DFT results

When an inhibitor layer of isopropanol (bound by iPrOH → C3H7O* + ½ H2) on clean Cu(111) surface (1.48 nm² cell, 0.7 molecules per nm²) is calculated with r2SCAN+rVV10, the workfunction is 4.48 eV.
We ran r2SCAN+rVV10 on an inhibitor layer of benzaldehyde (bound by benzaldehyde → benzaldehyde*) on clean TiN(100) surface (1.78 nm² cell, 0.6 molecules per nm²) and found that its workfunction is 3.17 eV.
We ran r2SCAN+rVV10 on an inhibitor layer of butanethiol (bound by BuSH → C4H9S* + ½ H2) on clean W(110) surface (1.48 nm² cell, 0.7 molecules per nm²) and found that its workfunction is 4.25 eV.